Nb2CN (Pmmm) (P4/mmm site ordering) was studied in DFT-PBEsol, where its density equals 8.184 g/cm3 and its mean nearest-neighbour distance equals 2.205 Å.

Within DFT-PBEsol, ordered Hg0.5Zn0.5Te (R3m) (+2% (0001) biaxial strain) is found to have a mean atomic volume of 32.0 A^3/atom.